DFT results

slab model of the tetragonal HfO2 (101) surface (P42/nmc, free-standing, 6 cation layers), indexed on a 3.6 × 3.6 × 5.2 Å cell, bare, doped with 2 N for O and 1 O vacancy per 45 Å² cell, dopants in the second cation layer by PBEsol on r2SCAN+rVV10 geometries (remark: not checked against measurements; the doped film is only metastable) => E_sol (NH3 in, H2O out) 2.117 eV per N, doping-induced change in the vacuum level difference (dopant-side surface minus opposite surface) -0.93 eV